| compound | system | theory | remark | result |
|---|---|---|---|---|
| a Ge dangling bond (backed by three Ge) near the interface of GeO2 on Ge(001) | 0.9 Å into the Ge from interface 1, total charge 0, reaction: among the atoms of Ge• + NH3, a step that breaks Ge-Ge and N-H and forms Ge-H and Ge-N | DFT-r2SCAN | one path at one site in one model; may include a change elsewhere in the stack; not checked against measurements | energy of the initial state relative to the neutral dangling bond alone and NH3 in the gas -0.50 eV |
| β-Si3N4(0001) with 6.0 NH2 and 6.0 NH per nm² | C atom (in a molecule with no bond to the surface; bonded to 2 H and 2 C) of intact adsorbed Si(nPr)(OMe)3, coverage 0.67 per nm² | HSE06 ΔSCF on r²SCAN+rVV10 geometries | its lab check passed, but had no case like this | core-level C 1s binding energy (from the vacuum level of the adsorbate-free surface, calibrated to one measured line) 289.79 eV |
| gas-phase dissociative electron attachment e⁻ + Ti(OMe)4(SMe2) → Ti(OMe)4⁻ + Me2S | - | B2GP-PLYP-D3(BJ)//ωB97X-D3(BJ) | not checked against measurements | thermochemical threshold energy at 0 K 0.23 eV |
| AlN(0001) with every top Al capped, three quarters by NH2 and one quarter by NH3 | one impact of a neutral 25 eV Ar atom, normal incidence, aimed 0.1 Å from the highest Al atom, on a line passing 0.75 Å from H 0.6 Å above the top and 0.90 Å from H 0.5 Å above the top, slab at 0 K, depth measured below the host's highest atom, negative above it | r²SCAN molecular dynamics | one trajectory, not a mean | distance from the projectile to its nearest atom (at 96.9 fs) 2.05 Å; distance from the projectile to its nearest atom (at 127.6 fs) 2.14 Å; distance from the projectile to its nearest atom (at 150.6 fs) 2.20 Å; distance from the projectile to its nearest atom (at 187.1 fs) 2.53 Å; distance from the projectile to its nearest atom (at 203.1 fs) 2.95 Å |
| amorphous In-Ga-Zn oxide (In:Ga:Zn = 10:1:1) | In atom (bonded to 5 O; 3.51 Å from the defect) at an O vacancy holding one H (charge -1; as H on metal; the missing O was bonded to 3 In and 1 Ga; nearest metals In at 1.8 Å, Ga at 1.9 Å, In at 2.4 Å, In at 2.8 Å and In at 3.4 Å) | DFT-r2SCAN | not checked against measurements; a learned potential made the glass; it may ionize in a larger cell; metals trap two of the electrons, and in HSE06 such forms are almost never as stable as charge +1; without the cell's charged background, about 0.2 eV higher per unit of positive charge; with the core hole its sign may differ | initial-state In 1s binding-energy shift (relative to its element's mean in the defect-free film) -0.14 eV; initial-state In 1s binding-energy shift (relative to the same atom without the defect) -0.07 eV |
| initially bare Si(111)-(2×2) adatom–rest-atom surface after adsorption of 2.0 HF per nm² | removal of one surface atom as SiF(g), simulation cell with a 1.53 nm² cross-section parallel to the surface | rev-vdW-DF2//r²SCAN+rVV10 | not checked against measurements; a rebuilt layer, which a real surface needn't reach; an upper bound | removal energy (at the easiest site found, with any ligands taken from the surface) 4.63 eV |
| diffusion of In along the fcc Ir Σ5 (210)[001] symmetric tilt GB | - | RPBE | the same calculation in r2SCAN missed its lab check | segregation energy from its most stable site in bulk Ir (negative if bound) -1.14 eV |
| sphalerite zinc selenide | Pd(i) | DD-RSH-CAM | - | distance from the Pd atom to its nearest neighbour, Zn (charge +1) 2.63 Å; distance from the Pd atom to its nearest neighbour, Zn (charge 0) 2.48 Å |